an O vacancy in amorphous InGaZnO4 (cooled at 270 K/ps), 168-atom sample no. 6 by r²SCAN (remark: a learned potential made the glass; not checked against measurements; the RPA puts such levels lower in energy) → +2/0 transition level depth below the conduction band edge, from the global-minimum site of each charge state -0.34 eV